| crystal | case | theory | remark | result |
|---|---|---|---|---|
| clean, dimerized Si0.5Ge0.5(100) with p(2x2) dimer buckling | As atom (bonded to 3 H, and to Si of the surface) of intact adsorbed AsH3, surface coverage 0.82 nm⁻² | PBEsol ΔSCF on r²SCAN+rVV10 geometries | not checked against measurements; one random arrangement of the alloy; at best metastable, as a reacted form is lower | As 3d5/2 binding energy shift relative to As bonded to 3 H in gas-phase AsH3 -0.66 eV |
| bare GaAs(110) | surface As atom (bonded to 3 Ga, and to W of the adsorbate; 0.3 Å below the adsorbate-free surface's top heavy atom) beside the adsorbed product of the step WF6 → WF5* + F*, coverage 0.74 per nm² | HSE06 ΔSCF on r²SCAN+rVV10 geometries | its lab check passed, but had no case like this; the product may have lower forms; less sure, as electrons probably drifted into a level that the hole pulls down | ΔBE(As 3d5/2) vs. the substrate peak 0.33 eV |